HSE06 hybrid DFT predicts that interstitial F next to interstitial H in wurtzite GaN in P63mc (charge +1, spin 1/2, about C1 symmetry, nucleus: Ga with 4 N at 1.92 to 1.95 Å, 4.38 Å from the atom with the most spin) (remark: a lower, rearranged state exists; the isotropic part lacks core polarization) has an isotropic ⁶⁹Ga hyperfine coupling a of 6.83 MHz and an axial ⁶⁹Ga hyperfine coupling b (A∥ = a + 2b) of 2.24 MHz.